| Formula | Space group | System | Functional | Remark | Result |
|---|---|---|---|---|---|
| kesterite Cu2ZnGeS4 | I-4 | Rh substituting for Cu (site 1 of 2), 1 in 10 | LDA | - | total spin magnetic moment of the cell 2 μ_B; largest atomic spin magnetic moment 1.062 μ_B |
| NbSi4C5 | R3m | neutral Si-on-Nb antisite, 40-atom cell, from the pure elements | BEEF-vdW | doubtful: it includes the strain energy of another functional's geometry | energy of formation -0.7 eV |